With HISS+SOC, we obtain for Cd5ZnSeS3Te2 [Cm] (-3% biaxial strain in the (010) plane, other dimensions held) a computed smallest valence-to-conduction band gap at the same k-point of 1.821 eV, a strain energy of 20.75 meV atom⁻¹ and an avg. in-plane stress (+ = tension) of -4.245 GPa.